DFT results

Task: estimate the PBEsol result for AlB2-type HfB2 (space group P6/mmm) (+4.5% shear strain between [1-100] and [11-20]).
Answer: avg. NN distance rNN 2.004 Å, shortest Hf–neighbor distance in the first coordination shell 2.471 Å and distance from hafnium to the furthest atom in its first coordination sphere 2.520 Å

Task: estimate the PBEsol result for antifluorite Na2S (space group Fm-3m) ((001) biaxial strain, ε∥ = +2%, ε⊥ = 0).
Answer: avg. NN distance rNN 2.851 Å, shortest S–neighbor distance in the first coordination shell 2.851 Å and distance from sulfur to the furthest atom in its first coordination sphere 2.851 Å

Task: estimate the PBEsol result for BeZnSe2 (space group R3m) (+1.5% biaxial strain in the (0001) plane, other dimensions held).
Answer: avg. NN distance rNN 2.297 Å, shortest Zn–neighbor distance in the first coordination shell 2.414 Å and distance from zinc to the furthest atom in its first coordination sphere 2.443 Å

Q: What does PBEsol give for Ti2HfC2N (space group I4mm) (on the lattice of Ti2VC2N)?
A: The avg. NN distance rNN is 2.047 Å and the mean bond length between the Hf site and its 6 nearest neighbours is 2.122 Å.

Task: estimate the PBEsol result for cubic PbTe (space group Fm-3m) (using the BaTe cell parameters).
Answer: avg. NN distance rNN 3.471 Å and mean bond length between the Pb site and its 6 nearest neighbours 3.471 Å

Task: estimate the PBEsol result for cubic Sc3AlC (space group Pm-3m) (using the Ti3AlC cell parameters).
Answer: avg. NN distance rNN 2.242 Å and mean bond length between the Sc site and its 2 nearest neighbours 2.071 Å

Task: estimate the PBEsol result for hexagonal TiMoN2 (space group P-6m2) (using the HfMoN2 cell parameters).
Answer: avg. NN distance rNN 2.194 Å and mean bond length between the Ti site and its 6 nearest neighbours 2.220 Å

Q: What does PBEsol give for BaRh2 (space group Fd-3m) (remark: doubtful)?
A: The avg. NN distance rNN is 2.902 Å.

Task: estimate the PBEsol result for tetragonal VAl3 (space group I4/mmm) (using the NbAl3 cell parameters).
Answer: avg. NN distance rNN 2.703 Å and mean bond length between the V site and its 12 nearest neighbours 2.815 Å

Q: What does PBEsol give for monoclinic TaTiMo2 (space group P2/m) (using the TaWMo2 cell parameters)?
A: The avg. NN distance rNN is 2.726 Å and the mean bond length between the Ti site and its 8 nearest neighbours is 2.742 Å.

Task: estimate the PBEsol result for HfPdPb (space group F-43m) (on the lattice of HfPdSn).
Answer: avg. NN distance rNN 2.718 Å and mean bond length between the Pb site and its 4 nearest neighbours 2.718 Å

Task: estimate the PBEsol result for zinc-blende SiGe (space group F-43m) (-1.5% biaxial strain in the (001) plane, other dimensions held).
Answer: avg. NN distance rNN 2.374 Å, shortest Ge–neighbor distance in the first coordination shell 2.374 Å and distance from germanium to the furthest atom in its first coordination sphere 2.374 Å

Task: estimate the r2SCAN result for rhombohedral BaHgO2 (space group R-3m) ((0001) biaxial strain, ε∥ = -1.5%, ε⊥ = 0).
Answer: avg. NN distance rNN 2.150 Å, shortest O–neighbor distance in the first coordination shell 1.977 Å and distance from oxygen to the furthest atom in its first coordination sphere 1.977 Å

Q: What does r2SCAN give for cubic Na3SbSe4 ((001) biaxial strain, ε∥ = +1.5%, ε⊥ = 0)?
A: The avg. NN distance rNN is 2.723 Å, the shortest Sb–neighbor distance in the first coordination shell is 2.495 Å and the distance from antimony to the furthest atom in its first coordination sphere is 2.495 Å.

Task: estimate the PBEsol result for D022 TiAl3 (space group I4/mmm) (+1.5% biaxial strain in the (001) plane, other dimensions held).
Answer: avg. NN distance rNN 2.738 Å, shortest Al–neighbor distance in the first coordination shell 2.738 Å and distance from aluminum to the furthest atom in its first coordination sphere 2.885 Å

Task: estimate the PBEsol result for zinc-blende AlP (space group F-43m) ((001) biaxial strain, ε∥ = +2%, ε⊥ = 0).
Answer: avg. NN distance rNN 2.401 Å, shortest P–neighbor distance in the first coordination shell 2.401 Å and distance from phosphorus to the furthest atom in its first coordination sphere 2.401 Å

Q: What does PBEsol give for tetragonal Pb2SnS3 (space group I4/mmm) (using the Pb2SnSe3 cell parameters)?
A: The avg. NN distance rNN is 2.974 Å and the mean bond length between the S site and its 6 nearest neighbours is 3.026 Å.

Task: estimate the PBEsol result for fluorite-type PtGa2 (space group Fm-3m) ((110) biaxial strain, ε∥ = -3%, ε⊥ = 0).
Answer: avg. NN distance rNN 2.505 Å, shortest Ga–neighbor distance in the first coordination shell 2.505 Å and distance from gallium to the furthest atom in its first coordination sphere 2.520 Å

Q: What does PBEsol give for cubic LiAl3 (space group Pm-3m) (using the RhAl3 cell parameters)?
A: The avg. NN distance rNN is 2.718 Å and the mean bond length between the Li site and its 12 nearest neighbours is 2.718 Å.

Task: estimate the PBEsol result for trigonal CdZnSSe (space group P3m1) (using the HgZnSSe cell parameters).
Answer: avg. NN distance rNN 2.453 Å and mean bond length between the Cd site and its 4 nearest neighbours 2.572 Å

Task: estimate the PBEsol result for rhombohedral ScAlN2 (space group R3m) (using the GaAlN2 cell parameters).
Answer: avg. NN distance rNN 1.870 Å and mean bond length between the Sc site and its 4 nearest neighbours 1.977 Å

Q: What does PBEsol give for trigonal WMoC (space group P3m1) (using the HfMoC cell parameters)?
A: The avg. NN distance rNN is 2.157 Å and the mean bond length between the W site and its 3 nearest neighbours is 2.154 Å.

Q: What does r2SCAN give for rhombohedral BaCO3 (space group R3m) (uniaxial [0001] strain of +4.5%, laterally clamped)?
A: The avg. NN distance rNN is 1.587 Å, the shortest O–neighbor distance in the first coordination shell is 1.295 Å and the distance from oxygen to the furthest atom in its first coordination sphere is 1.295 Å.

Q: What does PBEsol give for rhombohedral Ca2PI (space group R-3m) ((11-20) biaxial strain, ε∥ = -2.4%, ε⊥ = 0)?
A: The avg. NN distance rNN is 2.891 Å, the shortest Ca–neighbor distance in the first coordination shell is 2.776 Å and the distance from calcium to the furthest atom in its first coordination sphere is 2.803 Å.